Nb4Rh5Bi5 in I-4, no. 82; r2SCAN shifted to the HSE06 gap; refractive index at 589 nm (across c): 6.12; refractive index at 589 nm (along c): 6.40
CaNiIO6 in P312, no. 149; r2SCAN shifted to the HSE06 gap; refractive index at 589 nm (across c): 2.29; refractive index at 589 nm (along c): 1.94
BaAl2SiS6 in P1, no. 1; r2SCAN shifted to the HSE06 gap; refractive index at 589 nm (at 24° from c): 2.24; refractive index at 589 nm (at 41° from a): 2.25; refractive index at 589 nm (at 60° from a): 2.28
ScAlIrO6 in P-31c, no. 163; r2SCAN shifted to the HSE06 gap; refractive index at 589 nm (across c): 3.76; refractive index at 589 nm (along c): 3.38
MnHfTaO6 in P42nm; r2SCAN+U shifted to the HSE06 gap; refractive index at 589 nm (across c): 2.15; refractive index at 589 nm (along c): 2.35
CaAgW2O8 in P-1; r2SCAN shifted to the HSE06 gap; refractive index at 589 nm (at 48° from c): 1.72; refractive index at 589 nm (at 29° from a): 1.91; refractive index at 589 nm (at 33° from b): 2.08
LiLaCd2O4 in Cmcm, no. 63; r2SCAN shifted to the HSE06 gap; refractive index at 589 nm (along a): 2.20; refractive index at 589 nm (along b): 2.13; refractive index at 589 nm (along c): 2.13
AlNb(PO4)2(SO4) in Cc, no. 9; r2SCAN shifted to the HSE06 gap; refractive index at 589 nm (at 4° from c): 1.73; refractive index at 589 nm (along b): 1.75; refractive index at 589 nm (nearly perpendicular to the bc plane): 1.78
MgZnNI in Pnma; r2SCAN shifted to the HSE06 gap; refractive index at 589 nm (along a): 2.18; refractive index at 589 nm (along b): 2.37; refractive index at 589 nm (along c): 2.27
C7H3AgN2O2S in P21/c; r2SCAN+rVV10 shifted to the HSE06 gap; refractive index at 589 nm (at 40° from c): 1.66; refractive index at 589 nm (at 33° from a): 2.25; refractive index at 589 nm (along b): 2.30
C10H14Cl2N4OZn in P-1, no. 2; r2SCAN+rVV10 shifted to the HSE06 gap; refractive index at 589 nm (at 11° from a): 1.60; refractive index at 589 nm (at 21° from b): 1.79; refractive index at 589 nm (nearly perpendicular to the ab plane): 1.86
SrPb4S5 in Immm, no. 71; r2SCAN shifted to the HSE06 gap + SOC; refractive index at 589 nm (along a): 4.15; refractive index at 589 nm (along b): 4.70; refractive index at 589 nm (along c): 4.04
C10H8CoN2O6V2 in P-1, no. 2; r2SCAN+rVV10 shifted to the HSE06 gap; refractive index at 589 nm (at 39° from a): 1.84; refractive index at 589 nm (at 19° from b): 2.03; refractive index at 589 nm (at 51° from a): 2.06
C26H36N4O6 in P-1, no. 2; r2SCAN+rVV10 shifted to the HSE06 gap; refractive index at 589 nm (at 38° from b): 1.54; refractive index at 589 nm (at 38° from a): 1.78; refractive index at 589 nm (at 57° from c): 1.78
Li4IBrCl2 in Pmn2_1, no. 31; r2SCAN+rVV10 shifted to the HSE06 gap; refractive index at 589 nm (along a): 1.71; refractive index at 589 nm (along b): 1.72; refractive index at 589 nm (along c): 1.72
Sm7VO4Se8 in Pbam, no. 55; r2SCAN shifted to the HSE06 gap; refractive index at 589 nm (along a): 2.57; refractive index at 589 nm (along b): 2.38; refractive index at 589 nm (along c): 2.53
MgTeO4 in P2_1/c, no. 14; r2SCAN shifted to the HSE06 gap; refractive index at 589 nm (at 24° from c): 1.90; refractive index at 589 nm (along b): 1.92; refractive index at 589 nm (at 47° from a): 1.96
2H-VSe2; r2SCAN+rVV10 shifted to the HSE06 gap; refractive index at 589 nm (across c): 4.20; refractive index at 589 nm (along c): 3.36
NaLiNb2O4 in P-3m1; r2SCAN shifted to the HSE06 gap; refractive index at 589 nm (across c): 3.48; refractive index at 589 nm (along c): 2.12
β-Na2U2O7; r2SCAN shifted to the HSE06 gap; refractive index at 589 nm (along b): 1.99; refractive index at 589 nm (at 54° from a): 2.02; refractive index at 589 nm (at 32° from c): 2.03
K4TcO4 in C2/m, no. 12; r2SCAN shifted to the HSE06 gap; refractive index at 589 nm (at 26° from a): 1.78; refractive index at 589 nm (along b): 1.97; refractive index at 589 nm (at 43° from c): 2.07
Pm4SmN5 in I4, no. 79; r2SCAN shifted to the HSE06 gap; refractive index at 589 nm (across c): 2.76; refractive index at 589 nm (along c): 2.84
InAl2P3 in Cc, no. 9; r2SCAN shifted to the HSE06 gap; refractive index at 589 nm (at 18° from c): 3.01; refractive index at 589 nm (along b): 3.03; refractive index at 589 nm (at 37° from a): 3.04
C5H7N3S in P2_1/c, no. 14; r2SCAN+rVV10 shifted to the HSE06 gap; refractive index at 589 nm (at 9° from a): 1.59; refractive index at 589 nm (nearly perpendicular to the ab plane): 1.86; refractive index at 589 nm (along b): 2.00